NaLiCd2Cl6 (space group R3) | r2SCAN | hole mass (in the ab plane): 5.0 m_e | hole mass (along c): 3.8 m_e
LiCa2NpO6 (space group #146) | r2SCAN | hole mass (in the ab plane): 3.9 m_e | hole mass (along c): 3.8 m_e
FrCuInF6 (space group #74) | r2SCAN | hole mass (along c): 12 m_e | hole mass (along b): 15 m_e | hole mass (along a): 44 m_e
Ca2HfSe4 (space group #55) | r²SCAN+rVV10 | hole mass (along b): 0.58 m_e | hole mass (along c): 0.69 m_e | hole mass (along a): 1.4 m_e
CsInNpCl6 (space group P312) | r²SCAN+rVV10 | hole mass (in the ab plane): 4.2 m_e | hole mass (along c): 4.5 m_e
C17H18O2 (space group #4) | r²SCAN+rVV10 | hole mass (along b): 40 m_e | hole mass (at 4° from a): 49 m_e
Ag2V2O7 (space group #43) | r2SCAN | hole mass (along b): 6.6 m_e | hole mass (along c): 6.9 m_e | hole mass (along a): 23 m_e
KLaZrO4 (space group P-421m) | r2SCAN | hole mass (in the ab plane): 9.8 m_e
Ca2YSbO6 (space group #146) | r2SCAN | hole mass (in the ab plane): 5.2 m_e | hole mass (along c): 10 m_e
Ca4SbTe2I (space group #139) | r²SCAN+rVV10 | hole mass (in the ab plane): 1.3 m_e | hole mass (along c): 0.34 m_e
Ca2Mn(BO3)2 (space group #12) | r²SCAN+U | hole mass (at 13° from the normal to the ab plane): 34 m_e | hole mass (along b): 38 m_e
TiO (space group #1) | r²SCAN+U | hole mass (at 13° from [110]): 2.0 m_e | hole mass (at 19° from the normal to the ab plane): 4.9 m_e | hole mass (at 21° from [1−10]): 9.7 m_e
K2MnF5 (space group #15) | r²SCAN+U | hole mass (along c): 1.8 m_e
Y-211 (BaY2CuO5) | r2SCAN | hole mass (along a): 12 m_e | hole mass (along b): 22 m_e | hole mass (along c): 39 m_e
Na2Ca2OsO6 (space group #12) | r2SCAN | hole mass (along a): 3.0 m_e | hole mass (along b): 16 m_e
KBi3O4Cl2 (space group #38) | r2SCAN | hole mass (along b): 1.7 m_e | hole mass (along c): 5.1 m_e | hole mass (along a): 7.1 m_e
Tl2CuBr4 (space group #123) | r²SCAN+rVV10 | hole mass (in the ab plane): 1.1 m_e | hole mass (along c): 0.47 m_e
WO3 (space group P63/mcm) | r2SCAN | hole mass (in the ab plane): 2.5 m_e | hole mass (along c): 1.4 m_e
Na2ZnGeS4 (space group #82) | r2SCAN | hole mass (in the ab plane): 1.3 m_e | hole mass (along c): 0.57 m_e
BiTeCl (space group #156) | r²SCAN+rVV10 | hole mass (in the ab plane): 1.0 m_e | hole mass (along c): 0.85 m_e
Y4GeO8 (space group #62) | r2SCAN | hole mass (along c): 0.68 m_e | hole mass (along b): 13 m_e
La6Ge3Se14 (space group #143) | r²SCAN+rVV10 | hole mass (in the ab plane): 2.7 m_e | hole mass (along c): 1.3 m_e
RbAuBr6 (space group P-1) | r²SCAN+rVV10 | hole mass (at 17° from b): 1.5 m_e | hole mass (at 21° from the normal to the bc plane): 1.8 m_e | hole mass (at 21° from c): 4.2 m_e
AsPO5 (space group #19) | r2SCAN | hole mass (along a): 2.6 m_e | hole mass (along b): 21 m_e